| Compound | Symmetry | System | Functional | Remark | Result |
|---|---|---|---|---|---|
| TaCoSn | P-62m, no. 189 | - | r²SCAN | doubtful: the average over energy may be far from the value at the Fermi level itself, and can even change the other way | density of states within about 0.2 eV of the Fermi level 0.599 states/eV per atom |
| Zr2NiGeSi | C2/m, no. 12 | +2.4% biaxial strain in the (001) plane | r2SCAN+rVV10 | - | density of states within about 0.2 eV of the Fermi level 0.489 states/eV per atom |
| YRu2Cu3 | P6/mmm, no. 191 | - | r²SCAN | - | density of states within about 0.2 eV of the Fermi level 0.814 states/eV per atom; shear modulus (Hill average) 59.85 GPa; Young's modulus (Hill average) 159.5 GPa; elastic constant C11 224.9 GPa; elastic constant C12 136.6 GPa; elastic constant C13 102.1 GPa |
| TaCo5 | P-62m, no. 189 | - | MS-B86bl | - | density of states within about 0.2 eV of the Fermi level 1.043 states/eV per atom; spin polarisation near the Fermi level -42.19 %; largest spin moment on one atom 1.270 μB |